Calculated properties

compound; symmetry; method; remark; result
1T-HfS₂; -; r2SCAN+rVV10; -; "energy change ΔE on giving off solid S 1.91 eV per atom; first-step mass loss due to S release 6.6 %"
chalcopyrite CuInS₂; -; DFT (r2SCAN); -; "energy change ΔE on giving off solid S 1.16 eV per atom; first-step mass loss due to S release 13.2 %"
Na2HfS3; C2/m; r2SCAN+rVV10; -; "energy change ΔE on giving off solid S 3.06 eV per atom; first-step mass loss due to S release 10.0 %"
K₂HfS₃; Cmc2₁, no. 36; r2SCAN+rVV10; -; "energy change ΔE on giving off solid S 3.02 eV per atom; first-step mass loss due to S release 9.1 %"
TlCuHfS₃; Cmcm, no. 63; DFT (r2SCAN); -; "energy change ΔE on giving off solid S 1.53 eV per atom; first-step mass loss due to S release 3.0 %"
Th₂SeS₃; Pmc2₁, no. 26; rev-vdW-DF2; the crystal is unstable; energy change ΔE on giving off solid S 2.03 eV per atom
orthorhombic perovskite BaHfS₃; -; r2SCAN+rVV10; -; "energy change ΔE on giving off solid S 2.34 eV per atom; first-step mass loss due to S release 3.9 %"
TlLuS2; P63/mmc; r2SCAN+rVV10; -; "energy change ΔE on giving off solid S 1.85 eV per atom; first-step mass loss due to S release 3.6 %"
TlSc5S8; C2/m; DFT (r2SCAN); the crystal is unstable; energy change ΔE on giving off solid S 1.62 eV per atom
SrCuScS₃; Cmcm, no. 63; DFT (r2SCAN); -; "energy change ΔE on giving off solid S 1.24 eV per atom; first-step mass loss due to S release 5.5 %"